Simulation summary

derived from HSE06, and from the study of doping limits (r2SCAN+rVV10, against HSE06's band edges) gives MgHgTe₂ (space group R3m, no. 160) a doping-limit window width of 1.28 eV.
r2SCAN gives SrRhCu (space group Imma, no. 74) a bulk modulus K of 90 GPa.
r2SCAN gives Zr₃SiN₂(101̄2) surface (space group P6₃/mmc, no. 194) a WF of 3.6 eV.
r2SCAN+rVV10 predicts that the (13-41) surface of PtICl (space group R-3m) has an E_surf of 0.2 J/m2.